{"formula": "FePt₃", "sg": "#194", "xc": "r²SCAN+rVV10", "density of states within about 0.4 eV of the Fermi energy [states/eV per atom]": 0.724, "largest atomic spin magnetic moment [Bohr magnetons]": 3.577, "experimental value": "FePt3 (Cu3Au type, Pm-3m): ordered moment = 3.3 μB (for Fe, atomically ordered, neutron diffraction)"}
{"formula": "ZrVS2Se2", "sg": "P2/m", "case": "sheet, 1 layer", "xc": "HSE12", "computed band-gap energy [eV]": 0.00}
{"formula": "YbVO4", "sg": "I41/amd", "case": "(110) surface, 9.9 Å film", "xc": "PBEsol", "average nearest-neighbor distance ⟨d_NN⟩ [Å]": 1.792, "separation of the film's two opposite outermost atomic planes [Å]": 9.447, "shortest nearest-neighbor distance [Å]": 1.695}
{"formula": "MgSc2VO6", "sg": "P1", "case": "neutral Ar interstitial, 30-atom cell", "xc": "HSE06", "maximum host-atom displacement [Å]": 1.163}
{"formula": "O₄PTl₃", "sg": "#173", "case": "substitutional Pb impurity at the Tl site (Pb_{Tl}), doped with 16.7% lead", "xc": "HSE06", "computed widest DOS gap near the Fermi level E_F [eV]": 3.158, "computed E_gap (HOMO-LUMO) [eV]": 0.000}
{"formula": "CCuNb₂S₂", "sg": "#156", "case": "substitutional Ta impurity at the Nb site (Ta_{Nb}) (3-fold site), 1 out of 8", "xc": "PBEsol", "ΔE_sub [eV]": 0.10}
{"formula": "Hf₂O₈TiW", "sg": "#6", "case": "substitutional N impurity at the O site (N_{O}) (site 6 of 8), 1 out of 16", "xc": "PBEsol", "density of states within about 0.4 eV of the Fermi energy [states/eV per atom]": 0.349, "spin polarization P close to the Fermi level [%]": 17.59, "total spin magnetic moment of the cell [Bohr magnetons]": 0.841, "largest atomic spin magnetic moment [Bohr magnetons]": 0.276}
{"formula": "BaGeIr", "sg": "#198", "xc": "PBEsol", "density of states within about 0.4 eV of the Fermi energy [states/eV per atom]": 0.626}
{"formula": "MgTi₂Zr₃", "sg": "#123", "xc": "PBEsol", "second-order elastic constant C33 [GPa]": 125.9, "second-order elastic constant C44 [GPa]": 50.81, "ν (Hill average)": 0.291, "polycrystalline longitudinal elastic wave velocity v_l [km s⁻¹]": 5.057, "v_t (polycrystal) [km s⁻¹]": 2.747, "θ_D from elastic constants [K]": 333.6}
{"formula": "IrO₄W", "sg": "#65", "xc": "PBEsol", "density of states within about 0.4 eV of the Fermi energy [states/eV per atom]": 0.305}
{"formula": "YPtAu2", "sg": "I4/mmm", "xc": "SevenNet-0 (machine-learned potential)", "formation energy from the elements [eV per atom]": -0.79}
{"formula": "gamma-Nb₅Si₃", "case": "substitutional Re impurity at the Si site (Re_{Si}), 1 out of 12", "xc": "r²SCAN+SOC", "remark": "doubtful: it includes the strain energy of another functional's geometry", "ΔE_sub [eV]": 2.12}